Calculated properties

At the detailed balance with unit sticking on optB88-vdW//rev-vdW-DF2 level, HBr on Si-terminated tetragonal MoSi$_{2}$(112) (remark: the same calculation in rev-vdW-DF2 missed its lab check on binding energies) shows a log10 of the desorption rate constant in s⁻¹ at 200 °C of 11.0, a log10 of the desorption rate constant in s⁻¹ at 300 °C of 11.5 and a log10 of the desorption rate constant in s⁻¹ at 400 °C of 11.9.

According to optB88-vdW//rev-vdW-DF2, the reaction Ir(MeCp)(cod)* → Ir(cyclo[C(CH2)CHCHCHCH])(cod)* + H* on Ir(111) precovered with 1.2 (MeCp) per nm² (1.61 nm² cell, cod: 1,5-cyclooctadiene) (remark: the same calculation in rev-vdW-DF2 missed its lab check on clean surfaces' barriers; any barrier to entering the layer is left out) has an apparent activation energy relative to the gas-phase reactant of -0.36 eV.